r²SCAN+rVV10 gives a shorted thin-film capacitor of wurtzite-structured ZnO(0001) with V-terminated VN(111) as top and bottom electrodes (8 cation planes thick, rock-salt VN strained to fit the film, single domain) (remark: the same calculation in HSE06 missed its lab check; an electrode reconstructed; an interface reacted; carriers spilled into the film in r2SCAN+rVV10, so barriers and fields reflect a pinned band edge, not the interface) a Φ_n (P pointing away from the interface) of -1.04 eV, an electron SBH at the interface on the head side of the polarization vector of 0.22 eV, a hole injection barrier at the electrode from which the polarization points away of 2.23 eV and a hole Schottky barrier height with polarization pointing toward the interface of 0.96 eV.
r²SCAN+rVV10 predicts that a shorted capacitor of polar (Pca21) Hf0.5Zr0.5O2 (001) between Mo(110) electrodes (8 cation planes thick, ordered alloy, bcc Mo strained to fit the film, abrupt single-domain model, polarization counted from cubic fluorite, with Sc in place of all the outermost cations and 1/2 O removed for each outermost cation at its top interface, polarized toward the top interface) (remark: the same calculation in HSE06 missed its lab check; the film became distorted at an interface) has a Φ_n (P pointing away from the interface) of 1.49 eV, an electron SBH at the interface on the head side of the polarization vector of 0.80 eV, a hole injection barrier at the electrode from which the polarization points away of 3.10 eV and a hole Schottky barrier height with polarization pointing toward the interface of 3.79 eV.
PBEsol with a finer k-mesh on r²SCAN+rVV10 geometries gives a shorted capacitor of tetragonal (P4mm) BaTiO3 (001) between Pt(001) electrodes (17 cation planes thick, ending in BaO, fcc Pt strained to fit the film, abrupt single-domain model, with Sr in place of all the outermost cations at its top interface, polarized away from the top interface) (remark: the same calculation in HSE06 missed its lab check) a Φ_n (P pointing away from the interface) of 0.74 eV, an electron SBH at the interface on the head side of the polarization vector of 1.01 eV, a hole injection barrier at the electrode from which the polarization points away of 1.09 eV and a hole Schottky barrier height with polarization pointing toward the interface of 0.82 eV.
PBEsol on r²SCAN+rVV10 geometries predicts that (0001)-oriented wurtzite AlN between shorted (111)-oriented platinum electrodes (8 cation planes thick, fcc Pt strained to fit the film, abrupt single-domain model, with 1 N removed and 1 O added for each outermost cation at its top interface, polarized away from the top interface) (remark: the same calculation in HSE06 missed its lab check; an electrode reconstructed) has a Φ_n (P pointing away from the interface) of 2.36 eV, an electron SBH at the interface on the head side of the polarization vector of 2.95 eV, a hole injection barrier at the electrode from which the polarization points away of 1.88 eV and a hole Schottky barrier height with polarization pointing toward the interface of 1.29 eV.
r²SCAN+rVV10 predicts that the short-circuited Pt/o-Hf0.5Zr0.5O2/Pt heterostructure (polar Pca2_1 phase, all layers (111)-oriented) (6 cation planes thick, ordered alloy, fcc Pt strained to fit the film, abrupt single-domain model, polarization counted from cubic fluorite, with 1/2 O added for each outermost cation at its top interface, polarized away from the top interface) (remark: the same calculation in HSE06 missed its lab check; an electrode reconstructed) has a Φ_n (P pointing away from the interface) of 3.20 eV, an electron SBH at the interface on the head side of the polarization vector of 2.42 eV, a hole injection barrier at the electrode from which the polarization points away of 1.37 eV and a hole Schottky barrier height with polarization pointing toward the interface of 2.14 eV.
TASK on r²SCAN+rVV10 geometries predicts that a polar Pca2_1 Hf0.5Zr0.5O2(001) slab between the (110) faces of two tungsten electrodes shorted together (8 cation planes thick, ordered alloy, bcc W strained to fit the film, abrupt single-domain model, polarization counted from cubic fluorite, with Ru in place of the metal of the electrode's first plane at its top interface, polarized away from the top interface) (remark: the same calculation in HSE06 missed its lab check) has a Φ_n (P pointing away from the interface) of 2.28 eV, an electron SBH at the interface on the head side of the polarization vector of 2.40 eV, a hole injection barrier at the electrode from which the polarization points away of 3.05 eV and a hole Schottky barrier height with polarization pointing toward the interface of 2.94 eV.
RPBE on r²SCAN+rVV10 geometries predicts that a shorted capacitor of polar (Pca21) Hf0.5Zr0.5O2 (111) between Ir(111) electrodes (6 cation planes thick, ordered alloy, fcc Ir strained to fit the film, abrupt single-domain model, polarization counted from cubic fluorite, with 1/2 F added for each outermost cation at its top interface, polarized away from the top interface) (remark: the same calculation in HSE06 missed its lab check) has a Φ_n (P pointing away from the interface) of 2.11 eV, an electron SBH at the interface on the head side of the polarization vector of 2.08 eV, a hole injection barrier at the electrode from which the polarization points away of 2.02 eV and a hole Schottky barrier height with polarization pointing toward the interface of 2.04 eV.
PBEsol on r²SCAN+rVV10 geometries gives a polar Pca2_1 Hf0.5Zr0.5O2(001) slab between the O faces of two IrO2(100) electrodes shorted together (10 cation planes thick, ordered alloy, rutile IrO2 strained to fit the film, abrupt single-domain model, polarization counted from cubic fluorite) (remark: the same calculation in HSE06 missed its lab check; the film became distorted at an interface) a Φ_n (P pointing away from the interface) of 3.15 eV, an electron SBH at the interface on the head side of the polarization vector of 1.27 eV, a hole injection barrier at the electrode from which the polarization points away of 0.86 eV and a hole Schottky barrier height with polarization pointing toward the interface of 2.75 eV.
RPBE on r²SCAN+rVV10 geometries predicts that WZ Al0.67Sc0.33N(0001) between (0001)-oriented ruthenium plates with no voltage across them (8 cation planes thick, ordered alloy with zigzag chains of the rarer cation, hcp Ru strained to fit the film, abrupt single-domain model, with 1 N added for each outermost cation at its top interface, polarized away from the top interface) (remark: the same calculation in HSE06 missed its lab check) has a Φ_n (P pointing away from the interface) of 2.21 eV, an electron SBH at the interface on the head side of the polarization vector of 1.40 eV, a hole injection barrier at the electrode from which the polarization points away of 0.55 eV and a hole Schottky barrier height with polarization pointing toward the interface of 1.36 eV.
PBEsol with a finer k-mesh on r²SCAN+rVV10 geometries gives a shorted capacitor of wurtzite Al0.67Sc0.33N (0001) between Pt(111) electrodes (8 cation planes thick, ordered alloy with zigzag chains of the rarer cation, fcc Pt strained to fit the film, abrupt single-domain model, with Sc in place of all the outermost cations at its top interface, polarized away from the top interface) (remark: the same calculation in HSE06 missed its lab check) a Φ_n (P pointing away from the interface) of 1.94 eV, an electron SBH at the interface on the head side of the polarization vector of 1.76 eV, a hole injection barrier at the electrode from which the polarization points away of 0.74 eV and a hole Schottky barrier height with polarization pointing toward the interface of 0.92 eV.
r²SCAN+rVV10 predicts that a polar Pca2_1 Hf0.5Zr0.5O2(001) slab between the Ti faces of two TiN(111) electrodes shorted together (8 cation planes thick, ordered alloy, rock-salt TiN strained to fit the film, abrupt single-domain model, polarization counted from cubic fluorite, with 1/2 O removed and 1/2 N added for each outermost cation at its top interface, polarized toward the top interface) (remark: the same calculation in HSE06 missed its lab check; the film became distorted at an interface) has a Φ_n (P pointing away from the interface) of 0.99 eV, an electron SBH at the interface on the head side of the polarization vector of 0.54 eV, a hole injection barrier at the electrode from which the polarization points away of 3.60 eV and a hole Schottky barrier height with polarization pointing toward the interface of 4.05 eV.
TASK on r²SCAN+rVV10 geometries predicts that a shorted capacitor of polar (Pca21) ZrO2 (001) between Ti-ended TiN(111) electrodes (8 cation planes thick, rock-salt TiN strained to fit the film, abrupt single-domain model, polarization counted from cubic fluorite, with 1/2 O added for each outermost cation at its top interface, polarized toward the top interface) (remark: the same calculation in HSE06 missed its lab check) has a Φ_n (P pointing away from the interface) of 1.06 eV, an electron SBH at the interface on the head side of the polarization vector of 0.42 eV, a hole injection barrier at the electrode from which the polarization points away of 4.06 eV and a hole Schottky barrier height with polarization pointing toward the interface of 4.71 eV.
PBEsol with a finer k-mesh on r²SCAN+rVV10 geometries predicts that a shorted thin-film capacitor of wurtzite-structured AlN(0001) with Ti-terminated TiN(111) as top and bottom electrodes (8 cation planes thick, rock-salt TiN strained to fit the film, abrupt single-domain model, with 2/3 N added for each outermost cation at its top interface, polarized toward the top interface) (remark: the same calculation in HSE06 missed its lab check) has a Φ_n (P pointing away from the interface) of 1.81 eV, an electron SBH at the interface on the head side of the polarization vector of 2.57 eV, a hole injection barrier at the electrode from which the polarization points away of 2.43 eV and a hole Schottky barrier height with polarization pointing toward the interface of 1.67 eV.
PBEsol with a finer k-mesh on r²SCAN+rVV10 geometries predicts that a polar Pca2_1 Hf0.5Zr0.5O2(001) slab between the Ta faces of two TaN(111) electrodes shorted together (8 cation planes thick, ordered alloy, rock-salt TaN strained to fit the film, abrupt single-domain model, polarization counted from cubic fluorite, with 1/2 O removed and 1/2 F added for each outermost cation at its top interface, polarized away from the top interface) (remark: the same calculation in HSE06 missed its lab check) has a Φ_n (P pointing away from the interface) of 0.98 eV, an electron SBH at the interface on the head side of the polarization vector of 1.51 eV, a hole injection barrier at the electrode from which the polarization points away of 3.08 eV and a hole Schottky barrier height with polarization pointing toward the interface of 2.55 eV.
PBEsol on r²SCAN+rVV10 geometries predicts that a shorted capacitor of wurtzite Ga0.67Sc0.33N (0001) between Ni-ended NiAl(001) electrodes (8 cation planes thick, ordered alloy with zigzag chains of the rarer cation, CsCl-type NiAl strained to fit the film, abrupt single-domain model) (remark: the same calculation in HSE06 missed its lab check) has a Φ_n (P pointing away from the interface) of 1.72 eV, an electron SBH at the interface on the head side of the polarization vector of 1.33 eV, a hole injection barrier at the electrode from which the polarization points away of 1.32 eV and a hole Schottky barrier height with polarization pointing toward the interface of 1.70 eV.
PBEsol on r²SCAN+rVV10 geometries gives (0001)-oriented wurtzite AlN between shorted (111)-oriented vanadium electrodes (8 cation planes thick, bcc V strained to fit the film, abrupt single-domain model) (remark: the same calculation in HSE06 missed its lab check; an electrode reconstructed) a Φ_n (P pointing away from the interface) of 2.21 eV, an electron SBH at the interface on the head side of the polarization vector of 1.93 eV, a hole injection barrier at the electrode from which the polarization points away of 2.00 eV and a hole Schottky barrier height with polarization pointing toward the interface of 2.28 eV.